Compound & System & Method & Remark & Infrared intensity (per cell, field normal to the surface) [km/mol] \\
\hline
clean Si(001)-2×1 & band of the C-H stretch of CH bonded to three Si (one mode per cell) at the reacting site after the step PH3(g) → PH2* + H* (at the two atoms of one dimer (bare Si and bare C)), 2.4 nm² cell & r²SCAN+rVV10 & not checked against measurements; this method's intensities are noisy on Si and Ge, and weak ones by twofold or more; the product may have lower forms & 0.5 \\